Computed values

Ti3Ga in Pm-3n
functional: HSEsol
N(E) within ~0.4 eV of E_F: 0.926 states/eV per atom

monoclinic Zn6S5Se in Pm, neutral missing zinc atom (site 2 of 6), pure-element reservoirs, 24-atom supercell
functional: PET-OMat-S (machine-learned potential)
defect formation energy: 3.72 eV

trigonal PdNiAuIn2 in P3m1, neutral palladium antisite on the indium site (next to 3 Au and 6 Pd), pure-element reservoirs, 30-atom supercell
functional: GGA-PBEsol
defect formation energy: 1.02 eV

layered hexagonal MgMoN2, molybdenum-site platinum, 1 out of 8
functional: r²SCAN
unit-cell edge length a: 2.940 angstrom
c lattice constant: 10.50 angstrom
average bond length at the dopant site (6 nearest neighbors): 2.237 angstrom
relative change in volume per atom: 2.084 %

tetragonal Ti4Ru5Sn in P4/mmm, (101)-oriented surface, 9.0 Å thick film
functional: vdW-DF-cx
remark: doubtful: it includes the strain energy of another functional's geometry
surface energy σ: 3.08 J/m²

trigonal Sc3NiAu2 in P-3m1, (10-10)-oriented surface, 4.0 Å thick film
functional: r²SCAN
work function Φ: 3.13 eV

tetragonal YFe2GeP in I4mm, phosphorus-site sulfur, 1 out of 5
functional: HSE
N(E) within ~0.4 eV of E_F: 0.313 states/eV per atom

Rh5InAl4 in P4/mmm, (101) surface, 8.7 Å film
functional: HSE
work function Φ: 3.69 eV